Compound	Space group	Method	Result
Mg$_4$Cd$_2$SOTe$_4$	C2, no. 5	HSE	computed E$_g$^dir 1.802 eV
TiHfAsP	P6$_3$mc, no. 186	MS2	computed energy gap 0.00 eV